Relaxed structures from a DFT study of interstitial Cu at the P core of the 30° Shockley partial in InP (F-43m)

They can include metastable forms and reference structures, such as a clean host or a free molecule. Learned potentials proposed many of the starting structures, and made any amorphous part.

The defect in the dipole's cell (CuIn288P288, charge +1), relaxed in r2SCAN:
577
Lattice="22.3452 -20.4671 0.9988 21.172 20.4671 -0.9253 0 0 16.707" pbc="T T T"
P 13.014 9.812 -0.405
In 27.552 7.215 -0.258
P 27.514 9.773 -0.259
In 15.447 10.642 -0.274
In 29.909 10.639 -0.345
P 17.895 6.383 -0.226
P 25.144 6.371 -0.197
In 20.318 7.223 -0.193
P 20.284 9.777 -0.207
In 22.698 10.622 -0.204
P 15.47 13.199 -0.249
P 22.696 13.179 -0.164
In 17.894 14.044 -0.173
In 25.101 14.024 -0.2
In 25.222 3.815 -0.137
P 17.964 16.6 -0.078
P 25.122 16.581 -0.116
In 20.385 17.467 -0.057
In 15.886 0.429 0.044
In 22.947 0.41 0.022
In 27.999 -2.979 0.233
P 13.54 -0.504 0.17
In 13.559 -3.069 0.294
P 30.529 -7.225 0.39
P 32.976 -3.74 0.367
In 11.173 -6.566 0.48
In 32.95 -6.318 0.482
P 11.219 -4.038 0.492
P 8.736 -7.282 0.617
In 6.337 -3.031 0.744
In 35.416 -2.926 0.848
P 6.358 -0.463 0.937
In 4.027 0.472 1
P 42.961 -0.443 1.099
In 40.566 0.422 1.165
P 4.432 3 1.233
P 35.62 -0.395 1.278
In 6.896 3.803 1.314
P 6.932 6.365 1.409
In 35.927 3.884 1.516
P 35.97 6.436 1.556
P 9.951 -0.624 1.669
P 33.522 3.126 1.687
In 9.344 7.237 1.651
In 31.147 7.284 1.7
P 31.131 9.832 1.727
In 11.799 10.683 1.669
P 11.931 2.946 1.771
P 14.256 6.392 1.773
P 28.763 6.384 1.825
P 16.659 9.79 1.825
In 26.312 10.619 1.837
In 14.347 3.842 1.877
In 28.829 3.823 1.886
P 21.526 6.373 1.903
In 16.685 7.236 1.856
In 23.939 7.219 1.892
P 23.904 9.775 1.881
In 19.081 10.634 1.881
P 19.093 13.19 1.919
P 26.304 13.177 1.874
In 21.507 14.041 1.935
P 31.264 -0.454 1.977
P 19.188 2.972 1.956
P 26.429 2.967 1.956
In 21.604 3.819 1.968
P 21.563 16.599 2.028
In 23.971 17.464 2
P 24.179 -0.445 2.108
In 12.229 0.415 2.145
In 19.36 0.423 2.135
In 26.58 0.413 2.069
In 21.938 -16.621 2.247
P 16.958 -0.436 2.192
P 19.533 -17.486 2.296
P 22.007 -14.064 2.332
In 24.419 -13.212 2.338
In 21.999 -6.397 2.336
P 21.933 -3.842 2.261
In 17.112 -2.991 2.298
In 24.347 -2.996 2.268
In 33.509 0.66 2.331
In 17.201 -13.197 2.395
P 24.447 -10.654 2.368
P 17.204 -10.642 2.424
In 19.612 -9.799 2.373
In 26.866 -9.809 2.415
P 26.859 -7.252 2.382
P 19.587 -7.242 2.355
In 14.757 -6.417 2.446
P 14.716 -3.857 2.411
P 29.234 -3.838 2.354
In 31.654 -2.95 2.392
In 29.278 -6.393 2.459
In 9.952 -3.107 2.485
P 31.726 -10.666 2.566
In 12.374 -9.821 2.562
P 12.356 -7.266 2.603
P 34.165 -7.214 2.599
In 7.532 -6.449 2.717
In 36.6 -6.395 2.828
P 7.556 -3.894 2.78
In 7.816 0.432 2.845
P 36.658 -3.838 2.918
In 39.105 -3.008 3.017
P 2.962 -0.443 3.108
P 39.37 -0.46 3.236
In 0.574 0.435 3.163
In 36.979 0.373 3.348
P 8.152 2.927 3.395
P 37.1 2.957 3.569
P 10.589 6.319 3.735
In 34.774 7.266 3.661
In 10.6 3.741 3.786
In 32.381 3.984 3.803
P 32.345 6.514 3.792
In 13.008 7.225 3.842
P 13.009 9.793 3.775
In 29.926 10.65 3.829
In 27.558 7.231 3.915
P 27.525 9.789 3.916
In 15.437 10.642 3.904
P 15.456 13.202 3.929
P 15.547 2.97 3.992
P 30.037 2.966 3.962
In 17.974 3.82 4.036
In 25.222 3.819 4.036
P 17.895 6.375 3.955
P 25.153 6.376 3.977
In 20.316 7.223 3.988
P 20.289 9.779 3.97
In 22.704 10.629 3.974
P 22.714 13.189 4.012
In 17.882 14.042 4.01
In 25.122 14.044 3.977
In 30.125 0.386 4.105
P 22.818 2.967 4.064
P 17.943 16.598 4.112
P 25.185 16.608 4.059
In 20.361 17.462 4.125
P 27.734 -0.453 4.195
P 20.589 -0.442 4.207
In 15.669 0.423 4.238
In 22.983 0.416 4.188
P 23.141 -17.476 4.33
In 25.561 -16.613 4.331
In 20.727 -2.995 4.344
In 18.318 -16.632 4.393
P 25.631 -14.058 4.428
In 20.796 -13.213 4.426
P 23.211 -7.247 4.432
In 18.383 -6.402 4.446
P 25.567 -3.85 4.375
P 18.324 -3.847 4.379
In 27.986 -2.994 4.417
P 13.225 -0.434 4.359
P 18.39 -14.069 4.47
In 28.055 -13.218 4.492
P 20.815 -10.653 4.459
P 28.095 -10.656 4.51
In 16.003 -9.807 4.523
In 23.228 -9.804 4.453
P 15.979 -7.253 4.517
In 25.63 -6.405 4.459
P 32.991 -3.728 4.541
In 13.477 -2.99 4.471
P 13.602 -10.656 4.617
In 30.515 -9.783 4.635
P 30.533 -7.215 4.568
In 11.115 -6.367 4.668
In 32.954 -6.308 4.659
P 11.06 -3.77 4.685
P 8.734 -7.262 4.795
In 6.425 -3.01 4.91
In 35.457 -2.968 5.019
P 6.723 -0.448 5.013
In 4.28 0.428 5.14
In 33.595 0.653 5.129
P 42.877 -0.446 5.292
In 40.488 0.427 5.371
P 4.446 2.981 5.408
P 35.841 -0.472 5.481
In 6.877 3.824 5.468
P 6.934 6.382 5.581
In 35.954 3.893 5.675
P 35.978 6.443 5.737
In 9.361 7.218 5.791
In 11.796 10.681 5.841
P 11.851 2.888 5.943
P 33.566 3.104 5.861
P 14.235 6.363 5.949
In 31.141 7.292 5.899
P 31.129 9.837 5.91
In 14.284 3.802 6.045
In 28.817 3.828 6.029
P 28.758 6.388 5.998
In 16.665 7.22 6.029
P 16.652 9.778 5.998
In 26.312 10.614 6.014
P 19.2 2.972 6.135
P 26.419 2.968 6.13
In 21.613 3.819 6.146
P 21.531 6.373 6.08
In 23.943 7.217 6.066
P 23.904 9.773 6.058
In 19.075 10.626 6.055
P 19.094 13.184 6.091
P 26.298 13.17 6.056
In 21.508 14.041 6.105
P 31.472 -0.382 6.18
P 21.571 16.599 6.192
In 23.978 17.472 6.156
P 16.975 -0.441 6.278
P 24.154 -0.45 6.299
In 19.372 0.422 6.267
In 26.543 0.414 6.27
In 21.925 -16.618 6.423
P 21.931 -3.844 6.446
In 24.344 -2.999 6.45
P 19.516 -17.482 6.471
P 22.002 -14.061 6.508
In 24.414 -13.202 6.514
P 24.448 -10.645 6.543
P 19.586 -7.243 6.538
In 21.998 -6.399 6.517
P 14.713 -3.86 6.528
P 29.26 -3.813 6.528
In 17.107 -2.995 6.451
In 17.208 -13.195 6.571
P 17.206 -10.641 6.607
In 19.614 -9.799 6.553
In 26.87 -9.801 6.59
P 26.869 -7.241 6.557
In 14.76 -6.418 6.6
In 29.29 -6.373 6.636
In 31.683 -2.905 6.568
In 12.103 0.397 6.555
P 31.729 -10.679 6.735
In 12.376 -9.831 6.699
P 12.362 -7.28 6.694
P 34.162 -7.215 6.776
In 7.526 -6.46 6.903
In 9.924 -3.107 6.912
In 36.596 -6.399 7.018
P 7.528 -3.911 6.996
P 36.646 -3.844 7.126
In 39.083 -2.994 7.206
P 3 -0.432 7.19
In 7.677 0.446 7.235
In 0.603 0.434 7.277
P 39.308 -0.443 7.46
In 36.916 0.453 7.604
P 8.091 2.964 7.577
P 9.931 -0.631 7.734
P 37.101 3.008 7.759
In 34.762 7.276 7.838
In 10.556 3.753 7.946
P 10.577 6.328 7.906
P 13.007 9.793 7.948
In 32.367 3.9 7.952
P 32.354 6.455 7.96
In 12.999 7.224 8.012
In 29.909 10.634 8.009
P 30 2.999 8.127
P 17.898 6.387 8.128
In 27.551 7.213 8.096
P 20.286 9.78 8.146
P 27.514 9.77 8.095
In 15.437 10.634 8.079
In 22.7 10.624 8.149
P 15.467 13.192 8.104
In 30.18 0.452 8.21
P 15.561 2.975 8.151
P 22.815 2.963 8.248
In 17.977 3.837 8.202
In 25.222 3.815 8.219
P 25.144 6.37 8.157
In 20.319 7.226 8.162
P 22.698 13.181 8.19
In 17.89 14.041 8.181
In 25.103 14.028 8.152
P 25.128 16.585 8.237
P 27.786 -0.435 8.343
P 17.962 16.598 8.275
In 20.383 17.466 8.295
P 20.545 -0.438 8.387
In 15.866 0.442 8.38
In 22.95 0.41 8.374
P 23.137 -17.478 8.498
In 25.554 -16.614 8.494
P 25.58 -3.843 8.55
In 20.71 -2.991 8.52
P 13.528 -0.484 8.478
In 18.332 -16.622 8.579
P 25.631 -14.059 8.595
In 20.8 -13.209 8.606
P 20.821 -10.651 8.637
In 23.234 -9.802 8.632
P 23.219 -7.245 8.609
In 18.369 -6.399 8.623
In 25.637 -6.399 8.634
P 18.303 -3.841 8.552
In 13.55 -3.042 8.638
In 27.999 -2.979 8.587
P 18.395 -14.062 8.65
In 28.055 -13.217 8.663
P 28.092 -10.655 8.688
In 15.987 -9.804 8.7
P 15.96 -7.245 8.692
P 30.529 -7.224 8.743
P 32.977 -3.74 8.721
P 13.576 -10.632 8.796
In 30.515 -9.793 8.802
In 11.177 -6.577 8.833
In 32.95 -6.318 8.837
P 11.229 -4.058 8.839
P 8.739 -7.29 8.97
In 6.342 -3.015 9.088
In 35.417 -2.926 9.202
P 6.388 -0.45 9.226
In 4.054 0.467 9.344
P 42.957 -0.444 9.45
In 40.563 0.423 9.519
P 35.62 -0.395 9.633
P 4.402 3.001 9.594
In 6.845 3.838 9.643
P 6.918 6.391 9.769
In 35.928 3.884 9.87
P 35.97 6.436 9.91
P 9.977 -0.643 9.977
P 33.523 3.126 10.042
In 9.35 7.22 9.958
In 11.796 10.677 10.017
P 11.893 2.934 10.078
P 14.247 6.386 10.118
In 31.147 7.282 10.054
P 31.131 9.831 10.083
In 14.307 3.833 10.199
In 28.829 3.822 10.241
P 28.763 6.383 10.179
In 16.674 7.231 10.204
In 23.939 7.219 10.246
P 16.655 9.786 10.178
P 23.903 9.775 10.235
In 19.076 10.631 10.233
In 26.312 10.619 10.19
P 26.304 13.177 10.226
P 31.265 -0.454 10.331
P 19.183 2.972 10.312
P 26.429 2.967 10.31
In 21.6 3.819 10.324
P 21.525 6.373 10.258
P 19.09 13.188 10.272
In 21.504 14.039 10.287
In 23.968 17.46 10.348
In 26.579 0.413 10.424
P 21.561 16.597 10.38
P 16.969 -0.439 10.516
P 24.179 -0.446 10.461
In 12.238 0.424 10.459
In 19.367 0.423 10.48
In 21.935 -16.621 10.602
P 21.933 -3.842 10.613
In 17.116 -2.994 10.645
In 24.347 -2.997 10.621
P 19.531 -17.485 10.65
P 22.006 -14.064 10.686
In 17.201 -13.198 10.748
In 24.419 -13.212 10.691
P 24.446 -10.654 10.723
In 19.612 -9.8 10.726
P 26.858 -7.251 10.736
P 19.587 -7.243 10.708
In 21.999 -6.397 10.689
P 14.721 -3.862 10.743
P 29.233 -3.837 10.708
In 31.653 -2.95 10.745
In 33.509 0.66 10.685
P 17.204 -10.643 10.776
In 26.865 -9.808 10.768
In 14.759 -6.421 10.792
In 29.277 -6.392 10.811
In 9.961 -3.11 10.816
P 31.726 -10.677 10.912
In 12.376 -9.827 10.917
P 12.36 -7.273 10.957
P 34.164 -7.218 10.953
In 7.532 -6.448 11.064
P 7.561 -3.894 11.122
In 7.828 0.426 11.141
In 36.599 -6.398 11.181
P 36.658 -3.841 11.272
In 39.104 -3.01 11.37
P 2.959 -0.446 11.443
In 0.573 0.433 11.51
P 39.371 -0.462 11.59
In 36.98 0.373 11.702
P 8.128 2.924 11.709
P 37.1 2.957 11.923
In 34.775 7.265 12.016
In 10.562 3.753 12.075
P 10.58 6.325 12.071
P 32.346 6.514 12.147
P 13.007 9.786 12.127
In 32.381 3.984 12.157
In 13.002 7.217 12.185
In 29.926 10.653 12.183
P 15.518 2.961 12.328
P 30.037 2.966 12.316
P 17.886 6.37 12.306
P 25.153 6.376 12.331
In 20.31 7.218 12.341
In 27.558 7.232 12.269
P 20.285 9.775 12.322
P 27.525 9.79 12.27
In 15.434 10.637 12.256
In 22.7 10.626 12.327
P 15.455 13.198 12.282
In 25.118 14.038 12.328
P 22.817 2.966 12.417
In 17.957 3.817 12.386
In 25.221 3.82 12.39
P 22.71 13.185 12.364
In 17.88 14.039 12.363
P 25.178 16.601 12.41
P 27.733 -0.453 12.55
In 22.983 0.415 12.541
In 30.124 0.386 12.459
P 17.942 16.596 12.465
In 20.36 17.46 12.478
P 13.279 -0.466 12.643
P 20.587 -0.442 12.559
In 15.715 0.418 12.567
P 23.132 -17.478 12.689
In 18.318 -16.631 12.748
In 25.549 -16.612 12.691
P 25.567 -3.85 12.73
P 18.325 -3.847 12.729
In 20.728 -2.994 12.697
P 18.39 -14.068 12.824
P 25.627 -14.058 12.785
In 20.796 -13.213 12.781
P 20.815 -10.653 12.813
In 23.228 -9.804 12.807
P 23.21 -7.247 12.786
In 18.383 -6.403 12.799
In 25.63 -6.405 12.814
In 13.498 -3.026 12.814
In 27.985 -2.994 12.771
In 28.048 -13.212 12.851
P 28.092 -10.651 12.869
In 16.004 -9.807 12.876
P 15.979 -7.253 12.867
P 30.533 -7.217 12.919
P 32.991 -3.728 12.894
P 13.603 -10.656 12.974
In 30.514 -9.786 12.977
In 11.116 -6.374 13.018
In 32.954 -6.309 13.01
P 11.07 -3.77 13.022
P 8.732 -7.256 13.147
In 6.417 -3.025 13.244
P 6.698 -0.462 13.313
In 35.457 -2.969 13.372
In 4.258 0.426 13.476
In 33.595 0.652 13.483
P 42.88 -0.447 13.644
In 40.49 0.426 13.724
P 35.841 -0.472 13.835
P 4.45 2.976 13.763
In 6.89 3.8 13.796
P 6.928 6.363 13.937
In 35.954 3.893 14.029
P 35.979 6.442 14.092
In 9.34 7.23 14.106
P 33.567 3.103 14.214
In 11.797 10.682 14.189
P 11.761 2.877 14.295
P 14.215 6.335 14.302
In 31.141 7.294 14.252
P 31.128 9.84 14.263
In 14.294 3.77 14.409
In 28.817 3.828 14.382
P 21.529 6.372 14.432
P 28.758 6.389 14.351
In 16.655 7.205 14.381
In 23.942 7.218 14.419
P 16.644 9.766 14.351
P 23.905 9.774 14.411
In 19.069 10.618 14.408
In 26.313 10.618 14.367
P 19.091 13.177 14.444
P 26.301 13.176 14.409
P 31.472 -0.382 14.533
P 19.193 2.97 14.482
P 26.42 2.968 14.483
In 21.609 3.818 14.497
In 21.505 14.036 14.458
P 21.569 16.596 14.545
In 23.975 17.469 14.509
P 16.976 -0.443 14.635
In 19.376 0.42 14.623
In 26.542 0.414 14.624
P 24.151 -0.45 14.654
P 19.515 -17.483 14.828
In 21.923 -16.618 14.782
P 21.929 -3.843 14.8
In 17.115 -2.998 14.805
In 24.343 -2.999 14.804
In 12.315 0.329 14.846
P 22.001 -14.061 14.864
In 17.208 -13.194 14.926
In 24.412 -13.2 14.87
P 24.447 -10.645 14.899
In 19.613 -9.798 14.907
In 26.868 -9.8 14.948
P 19.585 -7.241 14.893
P 26.868 -7.24 14.913
In 21.997 -6.398 14.871
P 14.72 -3.866 14.885
P 29.261 -3.815 14.882
In 31.683 -2.906 14.921
P 17.205 -10.639 14.962
In 14.764 -6.426 14.955
In 29.29 -6.375 14.988
P 31.726 -10.672 15.086
In 12.375 -9.828 15.054
P 12.36 -7.274 15.051
P 34.161 -7.215 15.128
In 9.941 -3.123 15.242
In 7.528 -6.449 15.256
P 7.532 -3.89 15.345
In 36.596 -6.399 15.37
Cu 10.046 1.56 15.411
P 36.646 -3.844 15.479
P 3.001 -0.434 15.542
In 39.084 -2.994 15.559
In 7.533 0.338 15.586
In 0.603 0.433 15.63
P 39.31 -0.443 15.813
P 8.143 2.915 15.898
In 36.918 0.452 15.957
P 9.895 -0.625 16.143
P 37.101 3.007 16.113
In 34.762 7.278 16.192
In 32.367 3.901 16.305
P 10.578 6.436 16.262
P 32.354 6.456 16.312
In 10.686 3.935 16.412
In 13.036 7.253 16.373
P 15.56 2.961 16.517
P 30 3 16.48
In 30.18 0.452 16.562
P 22.814 2.963 16.597
In 17.982 3.834 16.553
P 20.541 -0.437 16.747
P 27.786 -0.436 16.695
In 25.564 -16.614 16.848
P 23.145 -17.479 16.854
In 18.331 -16.622 16.934
P 25.633 -14.06 16.95
P 18.301 -3.838 16.911
P 25.58 -3.842 16.904
In 20.71 -2.99 16.876
P 18.394 -14.061 17.004
In 20.799 -13.208 16.961
In 28.058 -13.226 17.02
P 20.821 -10.65 16.991
P 28.094 -10.663 17.043
In 23.232 -9.8 16.986
P 23.218 -7.244 16.963
In 18.368 -6.397 16.979
In 25.636 -6.397 16.989
In 15.987 -9.802 17.055
P 15.959 -7.243 17.051
P 13.576 -10.63 17.15
In 30.513 -9.794 17.157
